Dy2AlGe(001) surface (Amm2, #38) was studied in DFT (r2SCAN), where its specific surface energy equals 0.97 J/m².
Cs2NaScI6 (Fm-3m, #225) was studied in r2SCAN+rVV10, where its magnetic moment per atom equals 0.00 μ_B/atom.
Within r2SCAN+rVV10, Ti2Te3S3 (Pm, #6) is found to have a magnetic moment per atom of 0.00 μ_B/atom.
Within Boltzmann equation in the hybrid HSE06, Sc3GeN2 (P63/mmc, #194) (temperature: 300) is found to have a mode-averaged relative phonon linewidth ⟨Γ/ω⟩ (HSE06 + BTE, 300 K) of 1.99 % and an off-diagonal fraction κOD/κL at 300 K from phonon Boltzmann transport at the HSE06 level of 2.30 %.
Within DFT (r2SCAN), Ti6Ni7 (I4/mmm, #139) is found to have a largest site-resolved magnetic moment of 0.56 μB, a saturation magnetization of 0.00 T, a magnitude of the spin polarization at the Fermi level of 0.00 % and an energetic preference for ferromagnetism over the lowest-lying alternative ordering of -15 meV per magnetic atom.
Within DFT (r2SCAN), NbPtSi(011) surface (Pnma, #62) is found to have a specific surface energy of 2.25 J/m².
NiCoV4O12 (C2, #5) was studied in r2SCAN+U (remark: the magnetic order is undecided), where its magnetic moment per atom equals 0.28 μ_B/atom.
defect chalcopyrite ZnGa2S4 (I-4) was studied in hybrid DFT (HSE06), where its volume per atom equals 21.3 Å^3/atom.
Within r2SCAN, Reuss's bound at 300 K, Zr2SnC MAX phase is found to have a r2SCAN Reuss-averaged bulk modulus at 300 K of 131.3 GPa.
In2HfS3 (P21/m, #11) was studied in hybrid DFT (HSE06), where its magnetic moment per atom equals 0.00 μ_B/atom.
Within DFT (r2SCAN), Ca2SnIrO6 (P21/c, #14) is found to have a density of 6.77 g/cm^3, a formation energy with respect to competing phases of 57 meV/atom and a cohesive energy of the solid of 5.28 eV atom⁻¹.
BaMg2Sn2 (P4/nmm, #129) was studied in DFT (r2SCAN), where its electrical resistivity at 300 K equals 53.9 μΩ-cm.
SnV6O12 (P-1, #2) (temperature: 300) was studied in r2SCAN+U, where its Γ_4ph/Γ_total of heat-carrying phonons at 300 K (r2SCAN+U, BTE) equals 8.0 %, its MFP above which phonons contribute half of κL at 300 K from the Boltzmann transport equation with r²SCAN+U equals 27.9 nm and its enhancement of lattice thermal conductivity by isotopic purification at 300 K (r2SCAN+U) equals 0.17 %.
MgZnO2 (R-3m, #166) was studied in hybrid DFT (HSE06), where its formation enthalpy equals -2.11 eV atom⁻¹.
orthorhombic BaPbO3 was studied in DFT (r2SCAN), where its magnetic moment per atom equals 0.00 μ_B/atom.
Within HSE06 with spin-orbit coupling where it matters, at 300 K, LaCuOTe (P4/nmm, #129) is found to have a hole density-of-states effective mass (HSE06) of 0.54 m_e and a density of states effective mass for electrons mde with the HSE06 hybrid functional of 0.49 m_e.